Simulation summary

Compound; System; Theory; Remark; 0/-1 trap level above the valence band edge of 4H-SiC [eV]; 0/-2 trap level above the valence band edge of 4H-SiC [eV]
an O vacancy with added NH near the interface of SiO2 on the polar faces of 4H-SiC; 0.7 Å into the amorphous SiO2 from interface 2, the C face, (000-1), of 4H-SiC against SiO2; HSE; "one site in one model; one charge is only metastable; its rebonding leaves an atom further out short of a bond; this method missed its lab check"; 4.41; 3.69